DFT results

rev-vdW-DF2 predicts that the reaction AlH2F* → AlHF* + H* on Al-terminated D023-ZrAl3(110) has a transition-state Al–H bond length for the bond being broken of 3.13 Å, an abs(ν_imag) at the TS, rigid slab of 300 cm⁻¹, a net Bader charge of the adsorbate at the transition state of -1.29 e and a ZPVE correction to the forward barrier height of -0.06 eV.